| Formula | Symmetry | Method | ε∞ (r2SCAN) | observed |
|---|---|---|---|---|
| Tl2Ba2Mg11Sb2F34 | P-1 | r2SCAN | 2.34 | - |
| BaAu2SiSe4 | I222 | r2SCAN | 6.83 | - |
| BeZrN2 | P3m1 | r2SCAN | 7.37 | - |
| SiB4O8 | I-4 | r2SCAN | 2.14 | - |
| orpiment (arsenious sulfide) | - | r2SCAN | 6.88 | electronic permittivity = 7.5 |
| grumiplucite (Bi2HgS4) | - | r2SCAN | 9.80 | - |
| wurtzite copper monochloride | - | r2SCAN | 4.46 | CuCl (zincblende, F-43m): electronic permittivity = 3.57 |
| HgIn2Se4 | I-4 | r2SCAN | 7.70 | - |
| ThTiO4 | I41/a | r2SCAN | 4.80 | - |
| CuAlTeSe | Cc | r2SCAN | 7.88 | - |
| AgZnPSe4 | I-4 | r2SCAN | 6.73 | - |
| SrTe3O8 | P42/m | r2SCAN | 4.69 | - |
| Mg2ZnAs2 | Fdd2 | r2SCAN | 10.24 | - |
| MgAlRhO4 | Imma | r2SCAN | 4.30 | - |
| Cs3KHf2O6 | P-1 | r2SCAN | 3.18 | - |
| stannite-type Cu2ZnSiTe4 | - | r2SCAN | 11.11 | - |
| WSi2N4 | P63/mmc | r2SCAN | 6.61 | - |
| LaPaO4 | I41/amd | r2SCAN | 5.17 | - |
| Be4GeTe5 | P3m1 | r2SCAN | 9.24 | - |
| ZnBeSe2 | I-42d | r2SCAN | 5.99 | - |
| CaYB3O7 | Cmm2 | r2SCAN | 3.29 | - |
| LiAl2AsS2 | I-4m2 | r2SCAN | 5.08 | - |
| CdRh2S4 | Fd-3m | r2SCAN | 11.43 | - |
| Ga3Mo4Se10S | P3 | r2SCAN | 10.17 | - |